Computed values

crystal  system  functional  remark  result
OH-terminated amorphous SiO2 (4.1 OH nm⁻²)  reaction O-H* + SiH3(NSi2H6) → O-SiH3* + disilazane, A = 1.45 nm² per cell  HSE06-D3(BJ)//r2SCAN+rVV10  r2SCAN+rVV10 missed its lab check on barriers; one patch of a glass that a learned potential made; the slab has a lower form  activation energy from the adsorbed state 0.76 eV; TS energy relative to separated reactants -0.16 eV
Si0.5Ge0.5(100)-(2×1), with one F on each dimer atom  etch step F2(g) → F (on a further Si) + F (on its neighbour Si and a further Ge), with the surface's Si-Ge parted (the first reaction of F2 near the Si-Ge dimer bond of (*Ge)(*GeF)(*Si)SiF), at a site where one Si atom starts bonded to F at 1.59, Si at 2.36, Ge at 2.39, Ge at 2.47 Å, 1.22 nm² cell  HSE06-D3(BJ)//r2SCAN+rVV10  r2SCAN+rVV10 missed its lab check on barriers; another bond may react more easily; one random arrangement of the alloy  activation barrier relative to the adsorbed state 0.14 eV; TS energy relative to separated reactants 0.15 eV; transition-state energy relative to the final state, E_TS − E_FS 5.50 eV; overall barrier (largest rise from any state to a later one) 0.15 eV
clean Pt(111)  reaction C5H14NSi* + H2 → SiMe3(NMe2) + H* at a full inhibitor layer of (dimethylamino)trimethylsilane (bound by SiMe3(NMe2) → SiC5H14N* + ½ H2; 1.8 per nm²), A = 1.67 nm² per cell  RPBE//r2SCAN+rVV10  r2SCAN+rVV10 missed its lab check on layers' densities and losses  activation energy from the adsorbed state 0.40 eV; TS energy relative to separated reactants 0.57 eV; highest barrier measured from an on-path minimum 0.75 eV; reaction energy from the separated reactants to the adsorbed products -0.48 eV; overall reaction energy, separated reactants to separated products -1.42 eV; E_des of the gaseous product -0.93 eV
H-terminated Ge(001)-(2×1) except at the reaction site  reaction CH3* + H* → CH4(g) (recombinative desorption) at the two atoms of one dimer (Ge-CH3 and Ge-H), A = 2.56 nm² per surface cell  HSE06-D3(BJ)//r2SCAN+rVV10 with a ωB97M-V cluster correction  r2SCAN+rVV10 missed its lab check on barriers  barrier height 2.74 eV; backward barrier from the adsorbed products 1.79 eV
otherwise H-covered Si(001)-2×1 with rebonded SB steps  reaction SiH3CH3(g) → SiH2CH3* + H* (dissociative adsorption) at two neighbouring rebonded atoms at a step's foot (bare Si and bare Si), 4.73 nm² cell  HSE06-D3(BJ)//r2SCAN+rVV10  r2SCAN+rVV10 missed its lab check on barriers; the saddle may be that of another motion  activation barrier relative to the adsorbed state 0.12 eV; transition state energy with respect to the isolated reactants -0.34 eV; reverse barrier height E_b,rev 2.35 eV; overall energy barrier (largest rise from any state to a later one) 0.12 eV
amorphous Si3N4 surface with 4.3 NH2 nm⁻² and 4.3 NH nm⁻²  reaction OctPO3H2 → C8H18O3P* + H* (by O-H scission, opening one of the surface's Si-N bonds; OctPO3H2 = octylphosphonic acid), A = 2.33 nm² per cell  r2SCAN+rVV10  this method missed its lab check on barriers; a higher saddle may lie on the way; its edge-sharing tetrahedra may be unusually reactive; one patch of a glass that a learned potential made; the slab has a lower form  activation energy from the adsorbed state 0.09 eV; TS energy relative to separated reactants -1.79 eV; highest barrier measured from an on-path minimum 0.20 eV
H-terminated Si(001)-(2×1) apart from the reaction site, with one Sb atom in the nearest equivalent top-layer site not bonded to the reaction site  reaction Si2H6(g) → SiH3* + SiH3* (dissociative adsorption) at the two atoms of one dimer (bare Si and bare Si), no H bonded to Sb, surface unit cell of 2.36 nm²  RPBE//r2SCAN+rVV10  r2SCAN+rVV10 missed its lab check on barriers  activation barrier relative to the adsorbed state 0.53 eV; transition state energy with respect to the isolated reactants 0.65 eV; reverse barrier height E_b,rev 2.54 eV; overall energy barrier (largest rise from any state to a later one) 0.65 eV
native oxide of tungsten, modeled as amorphous WO3 with 4.1 OH per nm²  reaction Hacac → acac* + H* (by O-H scission; Hacac = acetylacetone (enol)), A = 1.46 nm² per cell  r2SCAN+rVV10  this method missed its lab check on barriers; from a constrained structure, not a true saddle; one patch of a glass that a learned potential made  activation energy from the adsorbed state 0.72 eV; TS energy relative to separated reactants -0.40 eV